DFT results

r2SCAN gives Cl on P's site in zinc-blende GaP (F-43m) (charge +2) a distance from Cl to Ga (the 4 nearest Ga) of 2.68 Å and a stretching force constant between Cl and Ga (the 4 nearest Ga) of -0.3 eV/Å².

r2SCAN gives chlorine incorporated on the arsenic sublattice (ClAs) in GaAs (charge state +2) a distance from Cl to Ga (the 4 nearest Ga) of 2.74 Å.